Simulation summary

Calculations on a neutral H interstitial in Ta2Mo (I4/mmm) (27-atom cell, Ta-rich) with r2SCAN+SOC yield a defect formation enthalpy ΔHf of -0.39 eV.
With r2SCAN, we obtain for CaPt3P(100) surface (I4mm, #107) (t_film = 8.0 Å) an average nearest-neighbor distance of 2.401 Å, a distance between the top and bottom atomic planes of the slab of 6.556 Å and a minimum distance between any two atoms of 2.218 Å.
With PET-MAD-S 1.6 (machine-learned potential), we obtain for BaTiPt (P4/nmm, #129) a lowest optical phonon frequency at Γ (imaginary shown as negative) of 64.20 cm⁻¹.
Calculations on the (11-20) surface of CdHg3Se2Te2 (R3m) (6.7 Å film) with HSE06 (remark: doubtful: it includes the strain energy of another functional's geometry) yield an E_surf of 0.18 J/m^2.